Computed values

Al4Nb3O13F (#143) / DFT-r2SCAN / bulk modulus B0 210 GPa